Calculated properties

1. Al3La2O9Y in #164, [11-20] axis strained uniaxially by -0.8%: AM05 conduction-band effective mass 0.51 mₑ
2. TlI-type SSn, [001] axis strained uniaxially by +1.6%: rev-vdW-DF2 lowest zone-centre optic mode frequency (negative when imaginary) -84.50 cm⁻¹